Q: What does HSE06 ΔSCF on r2SCAN geometries give for an O atom (neighbours Zn at 1.93 Å (which has 4 O), Zn at 1.98 Å (4 O), Zn at 1.99 Å (3 O), Zn at 2.23 Å (4 O); 3.94 Å from the defect) at an O vacancy (charge +2; the missing O was bonded to 4 Zn; nearest metals Zn at 2.0 Å, Zn at 2.2 Å, Zn at 2.6 Å, Zn at 2.9 Å and Zn at 3.3 Å) in amorphous Ga-Zn oxide (Ga:Zn = 1:5) (remark: not checked against measurements; a learned potential made the glass; without the cell's charged background, about 0.2 eV higher per unit of positive charge)?
A: The ΔBE(O 1s) relative to the O mean in the defect-free film is 0.41 eV.

Task: estimate the HSE06 ΔSCF on r2SCAN+rVV10 geometries result for an O atom (in AlClHO; bonded to H and Al; accepting an H bond from O) of the adsorbed product of the step O-AlCl2* + H2O → O-AlCl(OH)* + HCl (earlier: AlCl3 monomer binds at O-H and loses Cl as HCl) on hydroxylated hexagonal La₂O₃(0001) (10.0 OH/nm²) (surface coverage 0.83 nm⁻²) (remark: its lab check passed, but had no case like this; one of several forms of this termination; the surface is metastable, as it has a lower form; the substrate's O line converged slowly; the product may have lower forms; a little less sure, as it converged slowly).
Answer: oxygen 1s core-electron binding energy shift (ΔCEBE) from the same level in the substrate 3.58 eV

Q: What does HSE06 ΔSCF on r2SCAN+rVV10 geometries give for an O atom (bonded to C, and to Ti of the surface; accepting an H bond from O) of intact adsorbed hexafluoroacetylacetone (enol) on clean anatase TiO₂(101) (surface coverage 0.86 nm⁻²) (remark: not checked against measurements; at best metastable, as a reacted form is lower)?
A: The O 1s XPS binding-energy shift relative to O bonded to C in gaseous 1,1,1,5,5,5-hexafluoro-2,4-pentanedione is -2.01 eV.

Task: estimate the PBEsol ΔSCF on r2SCAN geometries result for F on O's site next to a vacancy of Zr in ZrSiO4 (I41/amd) (charge -3, atom: O with 1 Si at 1.59 Å and 1 Zr at 2.06 Å, 2.2 Å from the defect) (remark: such values missed their lab check).
Answer: ΔBE(O 1s) vs. defect-free bulk -1.95 eV

Q: What does HSE06 ΔSCF on r2SCAN+rVV10 geometries give for an O atom (in C4H10AlO; bonded to C and Al, and to Zr of the surface) of the adsorbed product of the step O-H* + AlMe2(OiPr) → O-AlMe(OiPr)* + CH4 on hydroxylated m-ZrO₂(001) at a bridging OH coverage of 7.5 nm⁻² (surface coverage 0.93 nm⁻²) (remark: not checked against measurements; the product may have lower forms)?
A: The chemical shift ΔE_b of the O 1s photoelectron line, taking O attached to C and Al in gas-phase AlMe₂(OiPr) as zero is -0.72 eV.

Task: estimate the PBEsol ΔSCF on HSE06 geometries result for an O atom (bonded to 2 Si at 1.61 to 1.62 Å with an angle of 155°; 4.2 Å from the defect's centre; 0.3 Å into the amorphous SiO2 from the interface) at a Si vacancy with added 4 H (charge 0; 3.4 Å into the Si from the interface) in a stack of structural model 3 of SiO₂ on (001)-oriented Si (remark: atoms' shifts narrowly missed their lab check; one small model of the interface).
Answer: O 1s core-level shift (CLS) referenced to the same atom in the defect-free cell 0.04 eV, O 1s ΔBE, initial-state part (with defect minus without, same atom) -0.01 eV and screening part of the defect-induced O 1s core-level shift (same atom, with vs. without the defect) 0.05 eV

Task: estimate the r2SCAN ΔSCF result for an O atom (of a hydroxyl; neighbours Zn at 2.03 Å (which has 5 O), In at 2.27 Å (6 O), In at 2.36 Å (5 O); H at 0.984 Å; 0.98 Å from the defect) at interstitial H (charge +1; as a hydroxyl; nearest metals Zn at 2.5 Å, Zn at 2.6 Å, Zn at 2.6 Å, In at 2.6 Å and In at 2.8 Å) in a-In-Zn-O (cation ratio In:Zn = 1:1) (remark: a learned potential made the glass; without the cell's charged background, about 0.2 eV higher per unit of positive charge).
Answer: ΔBE(O 1s) relative to the O mean in the defect-free film 1.20 eV

Q: What does r2SCAN ΔSCF give for an O atom (of a hydroxyl; neighbours Ga at 1.89 Å (which has 4 O), Ga at 1.92 Å (5 O); H at 0.972 Å; 0.97 Å from the defect) at interstitial H (charge -1; as a hydroxyl; nearest metals Ga at 2.6 Å, Ga at 2.6 Å, Ga at 2.8 Å, Ga at 3.4 Å and Zn at 3.4 Å) in amorphous oxide with a metal composition of In:Ga:Zn = 2:3:1 (remark: a learned potential made the glass; it may ionize in a larger cell; metals trap two of the electrons, and in HSE06 such forms are almost never as stable as charge +1; without the cell's charged background, about 0.2 eV higher per unit of positive charge)?
A: The ΔBE(O 1s) relative to the O mean in the defect-free film is 2.27 eV.

Q: What does HSE06 ΔSCF on r2SCAN+rVV10 geometries give for an O atom (in H2HfO2; bonded to H and Hf; one of 2 alike) of the adsorbed product of the step O-H* + O-Hf(OH)3* → (O)2Hf(OH)2* + H2O (earlier: HfCl4 binds at O-H and loses Cl as HCl, then H2O replaces the grafted group's Cl with OH, releasing HCl (three times)) on hydroxylated alpha-phase Al₂O₃ (0001) with 15.3 × 10¹⁴ bridging OH groups per cm² (surface coverage 0.73 nm⁻²) (remark: its lab check passed, but had no case like this; the product may have lower forms)?
A: The oxygen 1s core-electron binding energy shift (ΔCEBE) from the same level in the substrate is 1.44 eV.

Q: What does PBEsol ΔSCF on r2SCAN+rVV10 geometries give for an O atom (in CO; bonded to C) of reacted CO (turned into C2H3O (with CH3 from the slab, on O)) on α-cristobalite SiO2(101) with 4.9 OCH3 per nm² (coverage 0.61 per nm²) (remark: not checked against measurements; other products may be lower)?
A: The O 1s core-electron binding energy shift (ΔCEBE) relative to O bound to C in an isolated CO molecule is -6.13 eV.

Task: estimate the HSE06 ΔSCF on r2SCAN geometries result for an O atom (of a hydroxyl; neighbours Zn at 1.97 Å (which has 5 O), Zn at 2.07 Å (5 O), Zn at 2.09 Å (5 O); H at 0.970 Å; 0.97 Å from the defect) at interstitial H (charge +1; as a hydroxyl; nearest metals Zn at 2.4 Å, Zn at 2.4 Å, Zn at 2.5 Å, Zn at 2.7 Å and In at 2.7 Å) in amorphous In-Ga-Zn oxide (In:Ga:Zn = 1:1:4) (remark: a learned potential made the glass; without the cell's charged background, about 0.2 eV higher per unit of positive charge).
Answer: ΔBE(O 1s) relative to the O mean in the defect-free film 1.06 eV

Q: What does LAK ΔSCF on r2SCAN geometries give for an O atom (neighbours Ga at 1.95 Å (which has 4 O), Zn at 2.09 Å (5 O), In at 2.20 Å (5 O), In at 2.23 Å (6 O); 2.53 Å from the defect) at an O vacancy holding one H (charge +1; as H on metal; the missing O was bonded to 1 In, 1 Ga and 1 Zn; nearest metals Ga at 1.8 Å, In at 2.1 Å, Zn at 2.3 Å, Ga at 3.1 Å and In at 3.7 Å) in amorphous In-Ga-Zn oxide (In:Ga:Zn = 3:2:1) (remark: not checked against measurements; a learned potential made the glass; without the cell's charged background, about 0.2 eV higher per unit of positive charge)?
A: The ΔBE(O 1s) relative to the O mean in the defect-free film is 0.25 eV.